HSE06 predicts that NiFe (space group Pm-3m) has a calculated band gap of 0.00 eV.
DSH predicts that hexalithium uranate (space group R$\bar{3}$m) (+3% biaxial strain in the (0001) plane, other dimensions held) has a calculated band gap of 6.48 eV.
rev-vdW-DF2 predicts that Al$_3$As$_2$B$_3$N$_4$ (space group P3m1) (-0.5% biaxial strain in the (0001) plane) has a calculated band gap of 0.00 eV.
HSE06 gives Co$_{20}$FeMnPt$_2$ (space group Amm2) a calculated band gap of 0.00 eV.
HSE06 predicts that LaIn2BiSe4 (space group P2/m) has a calculated band gap of 0.34 eV.
r2SCAN predicts that molybdenum mononitride (space group P6$_3$/mmc) (+2.4% uniaxial strain along [1-100], other dimensions held) has a calculated band gap of 0.00 eV. Measurements on unstrained MoN (phase not stated) find a band gap of 0 eV (a metal, no gap).
r2SCAN gives Ti10Mn8FeMo (space group I4/mmm) a calculated band gap of 0.00 eV.
HSE06 predicts that In$_2$La$_2$MgZn (space group C2/m) has a calculated band gap of 0.00 eV.